triclinic LaTeO3F in #2
functional: PBEsol
energy of formation: -2.47 eV per atom

monoclinic Mo2ZrO8 in #12, shear strain of +3.38% between the [100] and [010] directions
functional: r2SCAN+D3(BJ)
calculated smallest direct gap: 3.502 eV

B19 IrW in #51, (001) in-plane biaxial strain of +1.6%, no out-of-plane cell relaxation
functional: r²SCAN
remark: without LO-TO splitting
top optical phonon: 175 cm⁻¹

NiP in Cmcm
functional: PBEsol
remark: without LO-TO splitting
top optical phonon: 313 cm⁻¹

trigonal SnGe4C in #156
functional: PBEsol
elastic constant C33: 156.3 GPa
elastic constant C44: 34.19 GPa
Poisson's ratio (Hill average): 0.284
Vickers hardness (empirical estimate): 5.297 GPa
longitudinal speed of sound in a polycrystal: 4.566 km/s
transverse speed of sound in a polycrystal: 2.510 km/s

monoclinic In2Ba3As2P2 in #5
functional: DD-r2SCANH
calculated band gap: 1.85 eV

Ga4InSb5 in Imm2
functional: PBEsol
calculated band gap: 0.00 eV

tetragonal Ir2ZrCa in #123
functional: MACE-MPA-0 (machine-learned potential)
volume: 19.3 Å³ per atom

rhombohedral Cu3HgS3Te in #160
functional: PBEsol
density of states within about 0.2 eV of the Fermi level: 0.722 states/eV per atom

tetragonal SnZn2Se4 in #82
functional: HSE06
energy of formation: -0.65 eV per atom

monoclinic SnZrSi2CGe3 in #8
functional: PET-MAD-S 1.6 (machine-learned potential)
shear modulus (Hill average): 41.55 GPa
Young's modulus (Hill average): 106.3 GPa
Poisson's ratio (Hill average): 0.280
longitudinal speed of sound in a polycrystal: 5.163 km/s
transverse speed of sound in a polycrystal: 2.856 km/s
elastic Debye temperature: 347.8 K

trigonal MoTiSi3C5 in #156
functional: SevenNet-0 (machine-learned potential)
volume: 11.4 Å³ per atom